Simulation summary

When Ti₂PdC [P6₃/mmc, no. 194] is calculated with r2SCAN, the wavelength of the reflectance dip is 640 nm and the dip reflectance is 42 %.
We ran r2SCAN on HfRh₅Si [P4/mmm, no. 123] and found that its 450 nm reflectance is 57 %, its 550 nm reflectance is 49 %, its 633 nm reflectance is 55 % and its 650 nm reflectance is 57 %.
When Yb₂ScTaO₆ [P2₁/c, no. 14] is calculated with r2SCAN, the average Bader charge of Yb is 1.72 e, the average Bader charge of Sc is 2.05 e, the average Bader charge of Ta is 2.86 e and the average Bader charge of O is -1.39 e.
When CuRe2O8 [P-1] is calculated with r2SCAN+rVV10, the effective mass of electrons at an angle of 5° to the crystallographic a axis is 8.5 m_0 and the conduction-band effective mass at 17° from the normal to the (001) plane is 33 m_0.